Simulation summary

Within ωB97X-D3(BJ), gaseous BBr3(NHMe2)⁺ (doublet, cation of: tribromo(dimethylamine)boron) is found to have a Hirshfeld charge on the B atom of 0.08 e, a least positive Hirshfeld charge on one Br atom of 0.00 e, a most positive Hirshfeld charge on one Br atom of 0.18 e, a Hirshfeld charge on the dimethylamine ligand of 0.56 e, a Hirshfeld spin population on the B atom of 0.02 and a lowest Hirshfeld spin population on one Br atom of 0.00.